luzonite Ga3AlAs4 (P-43m), interstitial C, an ordered alloy
functional: r2SCAN with HSE06 band edges
remark: a lower state may be missing
highest thermodynamically stable charge state: 1 e
lowest stable charge state: -1 e

zircon (ZrSiO4), oxygen–silicon divacancy, charge -3, spin 1/2, about Cs symmetry, nucleus: Si with 4 O at 1.62 Å, 3.65 Å from the atom with the most spin
functional: DD-PBE0 on HSE06 geometries
Voronoi spin population of the atom: 0.004 electrons